First-principles data

Compound	Space group	Theory	Remark	Result
In₃Pd₄Ti	P4/mmm	r²SCAN	-	mean Bader basin volume (Ti) 10.3 Å³; mean Bader basin volume (Pd) 19.0 Å³; mean Bader basin volume (In) 16.5 Å³
Ru₃Ba₂O₈	C2/m	r²SCAN	-	mean Bader charge (Ba) 1.63 e; mean Bader charge (Ru) 1.80 e; mean Bader charge (O) -1.08 e
MnBiTlF₆	P-31c	r2SCAN+U	-	field gradient Vzz (Tl) -0.34 ×10²¹ V/m²; field gradient's asymmetry (Tl) 0.00; field gradient Vzz (Bi) 12.4 ×10²¹ V/m²; field gradient's asymmetry (Bi) 0.00; quadrupole coupling size (Bi) 126 MHz; highest NQR line (Bi) 21.1 MHz
GaMoF6	R-3	r2SCAN+U	-	bulk over shear modulus 1.06; longitudinal sound speed 4.12 km/s; transverse sound speed 2.66 km/s; mean sound speed 2.92 km/s; Debye temperature 373 K; minimum lattice thermal conductivity 0.96 W/(m K)
InCo₄Hf₅	P4/mmm	r²SCAN	-	largest spin moment within a sphere 1.48 μB
TcCu₂KCl₈	P-1	r2SCAN+rVV10	-	energy above hull 37 meV/atom; cohesive energy 3.33 eV/atom; density 3.09 g/cm³
PtTi₂P₂	P6₃/mmc	r²SCAN	-	interband ε2 (0.5 eV) 50; interband ε2 (0.75 eV) 46; interband ε2 (1 eV) 36; interband ε2 (1.25 eV) 29; interband ε2 (1.5 eV) 27; interband ε2 (2 eV) 18
PdNi₃CaB	P6/mmm	r²SCAN	metallic, and in good metals electrons carry most of the heat	bulk over shear modulus 2.31; longitudinal sound speed 5.70 km/s; transverse sound speed 2.99 km/s; mean sound speed 3.34 km/s; Debye temperature 423 K; minimum lattice thermal conductivity 1.2 W/(m K)
YbP₅O₁₄	C2/c	r²SCAN	-	electron density of states mass 18 m_e; effective density of conduction states at 300 K 1.9e+21 per cm³; distance to the next conduction band of its spin 0.00 eV; distance to the conduction bottom of the other spin 4.94 eV; hole density of states mass 15 m_e; effective density of valence states at 300 K 1.5e+21 per cm³
C13H12Cl2N4OPb	P-1	r2SCAN+rVV10	-	elastic constant (C45) 2.4 GPa; elastic constant (C46) 2.7 GPa; elastic constant (C56) -3.0 GPa
Ba₄PAt₃	Cmmm	r2SCAN+rVV10	-	interband ε2 (3 eV) 2.7; interband ε2 (5 eV) 4.3
Y₄TeSe₂S	P2/m	r²SCAN	-	elastic constant (C11) 122 GPa; elastic constant (C12) 53.8 GPa; elastic constant (C13) 56.6 GPa; elastic constant (C22) 125 GPa; elastic constant (C23) 58.7 GPa; elastic constant (C33) 120 GPa